r2SCAN+rVV10 run on wurtzite Zn₀.₆₇Mg₀.₃₃O(0001) film sandwiched between Si-terminated CoSi₂(111) electrodes under short-circuit conditions, 8 cation planes thick, ordered alloy with zigzag chains of the rarer cation, fluorite-type CoSi2 strained to fit the film, single domain (remark: not checked against measurements) finished: lower principal strain of the electrode to fit the film (positive if tensile) = -2.2 %, higher principal strain of the electrode to fit the film (positive if tensile) = -2.1 %
r2SCAN+rVV10 run on a shorted capacitor of tetragonal (P4mm) PbTiO3 (001) between VN(001) electrodes, 16 cation planes thick, ending in TiO2 below and PbO above, rock-salt VN strained to fit the film, abrupt single-domain model (remark: not checked against measurements) finished: lower principal strain of the electrode to fit the film (positive if tensile) = -5.3 %, higher principal strain of the electrode to fit the film (positive if tensile) = -5.3 %
r2SCAN+rVV10 run on a shorted capacitor of polar (Pca21) HfO2 (111) between Co(0001) electrodes, 6 cation planes thick, hcp Co strained to fit the film, abrupt single-domain model, polarization counted from cubic fluorite (remark: not checked against measurements) finished: lower principal strain of the electrode to fit the film (positive if tensile) = -4.0 %, higher principal strain of the electrode to fit the film (positive if tensile) = -1.4 %